First-principles data

hexagonal SnGaFe₆ in P6̄m2, with the lattice vectors of Fe₆GaGe by GGA-PBEsol => net spin moment 1.54 μB per atom